the reaction Rh(PF3)* → Rh* + PF3* on Rh(111) precovered with 6.0 P per nm², 1.01 nm² cell
functional: r²SCAN+rVV10//rev-vdW-DF2
remark: the same calculation in rev-vdW-DF2 missed its lab check on clean surfaces' barriers; the surface itself rearranges; the barrier may be too high, as the path starts above the reactants' lowest state; the slab's lower magnetic state isn't used
transition-state energy relative to the separately adsorbed products: 0.87 eV

w-aluminum nitride, vacancy–carbon complex (V_Al–C_N), net spin 0 μB at charge +2 and 1 μB at charge +1
functional: r²SCAN + one-dimensional multiphonon theory with HSE06 coupling
remark: it has rearranged away from the named sites; the same atoms are lower as another defect; one charge is never the lowest (negative U); an unsure charge correction; other routes probably dominate; such values missed their lab check badly, and real capture can be far faster
electron-capture cross section of the +2 charge state at 300 K, direct multiphonon process: 2.3e-20 cm²

β-gallium(III) oxide [C2/m], titanium–aluminum complex (Ti_Ga–Al_Ga), charge 0, spin 1/2, on the Ga site with 6 O at a mean 2.00 Å and the Ga site with 6 O at a mean 2.00 Å, about C1 symmetry, nucleus: O with 2 Ga at 1.82 to 1.93 Å and 1 Ti at 2.01 Å, 2.01 Å from the atom with the most spin
functional: r²SCAN on HSE06 geometries
Voronoi atomic spin population ρ: 0.019 electrons

Cl-terminated Si0.5Ge0.5(100)-(2×1) surface with one Cl per dimer atom, etch step (*GeCl)(*Si)2SiCl + H(g) → Si-H-Si, with the radical bridging the two atoms whose bond has parted (H• breaking the Si-Si back bond), at a site where one Si atom starts bonded to Cl at 2.05, Si at 2.35, Si at 2.36, Ge at 2.47 Å, 1.22 nm² cell
functional: HSE06-D3(BJ)//r²SCAN+rVV10
remark: not checked against measurements; one random arrangement of the alloy; the product isn't quite the equation's
reaction energy from the separated reactants to the product, at the best site found: -0.88 eV

isolated Sn adatom on Pd(100)
functional: r²SCAN+rVV10
remark: this method missed its lab check on metal adatoms; the slab's magnetism may be an artefact
adatom binding energy relative to the free atom (negative = bound): -5.596 eV

one P atom on free-standing monolayer 1H-MoS2 with two S vacancies, one in each face and as close as they can be
functional: transition-state theory on r²SCAN+rVV10
remark: not checked against measurements; bonds of the sheet break open; only between two bound sites, not for getting free; leaving the opening costs more; rough, by a factor of ten or more; no tunnelling
lg(k_cross/s⁻¹) for the barrier through the sheet (from the landing site, 25 °C): -22.8
log10 of the prefactor for crossing the barrier through the sheet in s⁻¹, from where it lands, 25 °C: 12.7
lg(k_cross/s⁻¹) for the barrier through the sheet (from the landing site, 400 °C): -3.0
log10 of the prefactor for crossing the barrier through the sheet in s⁻¹, from where it lands, 400 °C: 12.7

OH-terminated α-cristobalite SiO2(101) with 4.9 single Si-OH groups per nm², band of the O-H stretch of hydrogen-bonded OH bonded to Si (one mode per cell) at the reacting site after the step O-SiMe3* + ZrCl4 → O-ZrCl3* + SiMe3Cl (earlier: SiMe3(NMe2) binds at O-H and loses NMe2 as HNMe2), 1.6 nm² cell
functional: DFT-PBEsol
remark: not checked against measurements; the product may have lower forms
infrared intensity per cell for polarization perpendicular to the surface: 140 km/mol

amorphous In-Ga oxide (In:Ga = 3:1), O atom (bonded to 3 In and 1 Ga; 2.70 Å from the defect) at an O vacancy with one H 2.3 Å away (charge -1; as H on metal; the missing O was bonded to 4 In; the metals nearest to the vacant site are Ga at 1.6 Å, In at 2.2 Å, In at 2.3 Å, In at 2.6 Å and In at 3.7 Å)
functional: LAK on r²SCAN geometries
remark: such values missed their lab check; a learned potential made the glass; it may ionize in a larger cell; metals trap two of the electrons, and in HSE06 such forms are almost never as stable as charge +1
nuclear quadrupole coupling constant C_Q of ¹⁷O: 3.34 MHz

a-Ga-Zn-O (cation ratio Ga:Zn = 2:1), O atom (bonded to 1 Ga and 3 Zn; 3.98 Å from the defect) at interstitial H (charge +1; as a hydroxyl; nearest metals Zn at 2.4 Å, Ga at 2.4 Å, Ga at 2.6 Å, Zn at 2.6 Å and Ga at 2.8 Å)
functional: DFT (r2SCAN)
remark: such values missed their lab check; a learned potential made the glass; includes a lasting rearrangement of the glass
nuclear quadrupole coupling constant C_Q of ¹⁷O: -1.40 MHz
asymmetry parameter of the nuclear quadrupole interaction: 0.66

aminated m-HfO2(001) with 3.8 bridging NH2/nm² and 3.8 bridging OH/nm², surface Hf atom (bonded to 5 O and N, and to F of the adsorbate; 1.3 Å below the adsorbate-free surface's top heavy atom) beside reacted NF3 (split into F2N (on N) and F (on Hf)), coverage 0.95 per nm²
functional: r²SCAN on r²SCAN+rVV10 geometries
remark: the surface is metastable, as it has a lower form; other products may be lower
Bader atomic charge q(Hf) in the electronic ground state: 2.63 e
final-state partial charge on Hf from Bader analysis, including the charge of the core hole: 2.78 e

CaMgSi2O6 in non-crystalline form, reaction Si-O + NH3 → Si-NH2 + H-O of one molecule with one Si-O bond, at the bond with the lowest transition state found
functional: r²SCAN on r²SCAN+rVV10 geometries
remark: barely checked against measurements; a learned potential made the glass; probably about 0.2 eV too low, to judge by coupled cluster on molecules; the search is unsure in glasses with a metal; includes the molecule's move from another atom, where it may react more easily
reaction barrier measured from the molecule's most stable state beside the bond: 0.62 eV

aqueous-phase conversion of [Ru(CH3N5)2(OH)2(H2O)2]⁺ to [Ru(CH2N5)(CH3N5)(OH)2(H2O)2] with release of H⁺, ligand, in any protonation state: 5-aminotetrazolate
functional: LC-ωPBE-D3(BJ)/SMD//B3LYP-D4 with no outer waters and a literature proton hydration energy
remark: the same calculation in ωB97M-V/SMD missed its lab check; the method's mean absolute error on like measurements is 4.1 log units
−log₁₀ Ka (T = 25 °C): 7.5

the reaction Al(N(CH3)2)2I* → Al(N(CH3)2)I* + N(CH3)2* on Al-terminated D023-ZrAl3(110)
functional: RPBE//rev-vdW-DF2
remark: this method puts whole depositions too far uphill
reaction energy with each species adsorbed separately: -0.57 eV

gaseous AsH2(hmds)⁺, doublet, cation of: (bis(trimethylsilyl)amino)arsine
functional: ωB97X-D3(BJ)
centre-to-ligand As–H distance: 1.506 Å
As–N separation: 1.778 Å
θ_H-As-H: 102 °
smallest ∠(H–As–N): 103 °
largest H–As–N bond angle: 104 °

(CH3)2NNH2* → CH3N(CH2)NH2* + H* on Ru(0001) with 1.9 chd per nm², 1.59 nm² cell, chd: 1,3-cyclohexadiene
functional: RPBE//rev-vdW-DF2
remark: the clean surface's cell may differ in width
transition-state energy relative to that on the clean surface, both referenced to the gas phase: 0.72 eV

Ni(iPr-amd)2 adsorbed on Al-terminated NiAl(100), iPr-amd: N,N'-diisopropylacetamidinate
functional: optB88-vdW//rev-vdW-DF2
remark: the same calculation in rev-vdW-DF2 missed its lab check; an adsorbed state has a lower form, perhaps behind a barrier; some starts fell apart, so it may be short-lived
adsorption energy ΔE_ads (exothermic negative): -1.41 eV
ΔEf [Ni(s), CH4(g), NH3(g), H2(g) reference]: 13.26 eV

OSG network (SiCOH) of composition Si32C16O48H32 whose bridging units are 25% CH2, reaction Si-O + H2S → Si-SH + H-O of one molecule with one Si-O bond, at one 1.63 Å bond picked for a low transition state, with the attacked Si bonded to 3 O and 1 C, and the leaving O to 2 Si at an angle of 138° to the bond, in the product
functional: r²SCAN+rVV10
remark: the glass is a bond-switching model
q_Bader(attacked Si): 3.02 e
partial charge (Bader) on the leaving O: -1.49 e
Bader charge on the S atom of the molecule: -0.66 e
partial charge (Bader) on the transferred H: 0.63 e

BiSbTe3 [P2/m], lanthanum on the antimony site, an ordered alloy, in the growth that favours it most, with chemical potentials relative to the elements of -4.46 eV for La and 0 eV for Sb
functional: r²SCAN+rVV10 with HSE06 band edges
remark: an unsure finite-size correction; not checked against measurements
formation energy at the VBM for charge state 0: 0.71 eV
formation energy with the Fermi level at midgap: 0.71 eV

Cl at the Ru(0001)/N-terminated wurtzite AlN(000-1) coincidence interface, one solute atom per 0.76 nm², matched at 4:3 surface cells, rotated by 30°, AlN strained by 0.5% and 0.5%
functional: DFT (r2SCAN)
remark: this method missed its lab check; an idealized interface, with no sites tried inside the AlN
free-surface minus interface segregation energy per solute atom (Rice-Wang, negative = embrittling), with the solute on the Ru fracture surface: -4.14 eV
solute-induced change in work of separation, with the solute on the Ru side after fracture: -0.87 J/m2

copper (Cu) [Fm-3m], periodically ordered alloy containing 1 Y_Cu per 16 Cu lattice sites, neutral Cu15Y cell of symmetry Im-3m, in tension along [110], other stresses relaxed
functional: DFT (r2SCAN)
ΔV/V0 at 6.2% tensile strain: 1.0 %
ΔV/V0 at 6.9% tensile strain: 1.0 %
ΔV/V0 at 7.5% tensile strain: 1.0 %

aqueous oxidation of the Si-Sb bond of SiH2(OH)-SbH2 (a cluster model of antimony-doped silicon) by H2O2 with HF, 3 further explicit waters, etchant at 1 mol/L, its parts already together, one-step oxidation
functional: PBE0-D3(BJ)/SMD//B3LYP-D4
remark: this method missed its lab check; the change with temperature is unreliable
log10(k_Eyring/s⁻¹) per bond at 80 °C with 1 mol/L pre-associated etchant: -0.7

elementary step HCOOH(ad) → COOH(ad) + H(ad) on acac-modified Mo(110) (ligand density 2.3 nm⁻²), 1.75 nm² cell, acac: acetylacetonate
functional: harmonic transition-state theory on RPBE//rev-vdW-DF2
remark: the layer has a lower arrangement that the search missed; the saddle is mainly another motion than the bond's breaking
log10 of the site-normalized backward rate constant in s⁻¹ at unit coverages, 300 °C: 6.8

Ca-Zr co-doped wurtzite AlN with 16.7% Ca and 16.7% Zr on the cation sites, (0001) film at +1% biaxial strain, one quasi-random Al32Ca8Zr8N48 cell, uniform polarization reversal through the layered hexagonal structure
functional: DFT (LDA)
remark: the same calculation in r2SCAN+rVV10 missed its lab check; real films switch at far lower fields
intrinsic Ec from the steepest slope of the path (forward): 21.0 MV/cm
homogeneous-switching coercive field from the path's steepest slope, backward: 21.0 MV/cm

cobalt (Co) [P63/mmc], free-standing [10-10] NW (diameter 1.19 nm), 46 atoms per repeat
functional: r²SCAN on rescaled PBEsol geometries
remark: a lower magnetic state may have been missed
highest atom-resolved magnetic moment: 2.08 μB
minimum atomic magnetic moment m_min (negative when opposite to the largest moment): 1.75 μB
sum of local magnetic moments per 46-atom cell: 86.48 μB